Computed values

the (10-11) NaSbTe2 surface (space group P-3m1) was studied in r²SCAN+rVV10 (remark: may be polar), where its surface energy γ equals 0.7 J m-2.